formula & symmetry & system & functional & remark & result \\
\hline
amorphous TiO2 film surface with an areal OH density of 4.1/nm² & - & reaction O-H* + MoF6 → O-MoF5* + HF (with that O pulled off the surface in the product's settled form), A = 1.46 nm², P = 10 Pa & transition-state theory on optB88-vdW//r²SCAN+rVV10 & not checked against measurements; one patch of a glass that a learned potential made; with estimated vibrations & Arrhenius-form activation energy for release of the gaseous product from the surface at 250 °C 0.30 eV; lg(k_des/s⁻¹) for gaseous product desorption, T = 250 °C 12.7 \\
fluorinated α-Al2O3 (0001) surface with an F coverage of 10.2 nm⁻² & - & ligand transfer F* + TiCl4 → Cl* + TiFCl3, which hands Cl to a top Al atom (originally bonded to 2 O and 2 F), in-plane supercell area: 1.37 nm2 & r²SCAN+rVV10 & the starting site has a lower form & chlorine-aluminum distance in the transition-state geometry, for the bond that forms 2.12 Å; titanium-fluorine distance in the transition-state geometry, for the bond that forms 1.90 Å; r(Ti-Cl) at the TS, bond broken 3.33 Å; r(F-Al) at the TS, bond broken 1.90 Å; ω_imag at the TS, lower bound on its absolute value 25 1/cm \\
cubic cobalt silicide (CoSi) & #198 & antimony substituting for cobalt (Sb_Co) & DFT-r2SCAN & - & point-defect relaxation volume from a 216-site supercell calculation 16.1 Å^3; nearest defect atom–Si distance 2.56 Å; displacement of the Sb defect atom from its site center 0.06 Å; Bader charge on the Sb point-defect atom 0.19 e \\
beta-MoSi2 & P6222 & interstitial K & DD-RSH-CAM & the guest may have taken a host atom's site; this charge state isn't settled & nearest-neighbour K–Si distance, charge state +1 2.65 Å; nearest-neighbour K–Si distance, charge state -3 2.53 Å \\
gas-phase HCl activation by RhCl(PF3) through oxidative addition to yield RhHCl2(PF3) & - & - & PW6B95-D3(BJ)//ωB97X-D3(BJ) & the same calculation in ωB97M-V missed its lab check on activation energies & 298 K activation enthalpy for the triplet channel measured from the separated-reactant asymptote 25.8 kJ mol⁻¹ \\
reaction of the OH⁻ anion with GeH2(OH)–TeGeH3 (model compound for GeTe) that cleaves the Ge–Te linkage in water & - & extra explicit H2O: 3, etchant: 1 mol/L, pathway: direct, no adduct & LC-ωPBE-D3(BJ)/SMD//B3LYP-D4 & this method missed its lab check & ΔGRC relative to isolated reactants (T = 25 °C) 10.7 kJ mol⁻¹; activation free energy with respect to the isolated reactants at 25 °C (Ge–O formation with Ge–Te scission) 52.6 kJ mol⁻¹; Gibbs energy ΔG of the post-reactive complex relative to the reactants at infinite separation (25 °C) -22.1 kJ mol⁻¹ \\
zinc-blende AlAs & F-43m & C on Al's site, charge -1, no free-carrier scattering, 1e20 defects/cm³ & HSE06 (partly with r²SCAN force constants) + T-matrix and Boltzmann transport & the same calculation in r2SCAN missed its lab check on dopants that give free carriers; the defect's scattering is probably a little low; from a small supercell, whose images affect the defect strongly; the force constants are rough & phonon thermal conductivity at room temperature with defect-induced force-constant changes but no mass difference 41.3 W/m-K \\
NH2 adsorbed on Ir(111) precovered with 7.8 F per nm² & - & 1.03 nm² cell & r²SCAN+rVV10//rev-vdW-DF2 & the same calculation in rev-vdW-DF2 missed its lab check on clean surfaces & formation energy ΔEf with respect to gaseous NH3 and H2 -1.19 eV; E_ads − E_ads(clean surface), positive if weaker -0.59 eV \\